| Crystal | Space group | Method | Remark | Result |
|---|---|---|---|---|
| AuCsTe | Pmma, orthorhombic | r2SCAN+rVV10 | - | 44 component of the elastic stiffness tensor in Voigt notation 5.6 GPa; 55 component of the elastic stiffness tensor in Voigt notation 13.2 GPa; 66 component of the elastic stiffness tensor in Voigt notation 10.9 GPa |
| C$_6$H$_{10}$CuN$_8$O$_6$ | P$\bar{1}$, triclinic | r2SCAN+rVV10 | - | 24 component of the elastic stiffness tensor in Voigt notation -8.7 GPa; 25 component of the elastic stiffness tensor in Voigt notation 3.0 GPa; 26 component of the elastic stiffness tensor in Voigt notation 8.3 GPa; 34 component of the elastic stiffness tensor in Voigt notation -18.9 GPa; 35 component of the elastic stiffness tensor in Voigt notation 13.0 GPa; 36 component of the elastic stiffness tensor in Voigt notation 6.1 GPa |
| Au$_4$Pd$_4$Mn | I4/mmm, tetragonal | r2SCAN | - | 11 component of the elastic stiffness tensor in Voigt notation 228 GPa; 12 component of the elastic stiffness tensor in Voigt notation 109 GPa; 13 component of the elastic stiffness tensor in Voigt notation 146 GPa; 33 component of the elastic stiffness tensor in Voigt notation 200 GPa; 44 component of the elastic stiffness tensor in Voigt notation 63.9 GPa; 66 component of the elastic stiffness tensor in Voigt notation 30.4 GPa |
| Ti2Rh9Pd | P4/mmm | r2SCAN | - | 11 component of the elastic stiffness tensor in Voigt notation 366 GPa; 12 component of the elastic stiffness tensor in Voigt notation 195 GPa; 13 component of the elastic stiffness tensor in Voigt notation 192 GPa; 33 component of the elastic stiffness tensor in Voigt notation 374 GPa; 44 component of the elastic stiffness tensor in Voigt notation 167 GPa; 66 component of the elastic stiffness tensor in Voigt notation 175 GPa |
| C$_6$H$_4$CuN$_6$O$_4$ | C2/m, monoclinic | r2SCAN+rVV10 | - | 46 component of the elastic stiffness tensor in Voigt notation 0.5 GPa |
| Ga$_3$AgCa$_2$ | Cm, monoclinic | r2SCAN | - | 46 component of the elastic stiffness tensor in Voigt notation 10.5 GPa |
| Pd$_2$Ru$_3$Nb$_3$ | Pmmm, orthorhombic | r2SCAN | - | 11 component of the elastic stiffness tensor in Voigt notation 373 GPa; 12 component of the elastic stiffness tensor in Voigt notation 192 GPa; 13 component of the elastic stiffness tensor in Voigt notation 177 GPa; 22 component of the elastic stiffness tensor in Voigt notation 334 GPa; 23 component of the elastic stiffness tensor in Voigt notation 195 GPa; 33 component of the elastic stiffness tensor in Voigt notation 317 GPa |
| Ag$_3$KTe$_2$ | C2/m, monoclinic | r2SCAN+rVV10 | elastically unstable | 46 component of the elastic stiffness tensor in Voigt notation 8.7 GPa |